DFT results

Compound	System	Method	Remark	⁷³Ge isotropic HF parameter a [MHz]	⁷³Ge axial hyperfine parameter b (defined by A∥ = a + 2b) [MHz]
diamond-cubic germanium	substitutional Co impurity (Co_Ge), at the measured lattice, charge 0, spin 1/2, about C3v symmetry, nucleus: Ge with 4 Ge at 2.44 to 2.45 Å, 4.01 Å from the atom with the most spin, mean of 3 alike	HSE06	may be spin-contaminated; the isotropic part lacks core polarization	-14.6	-0.96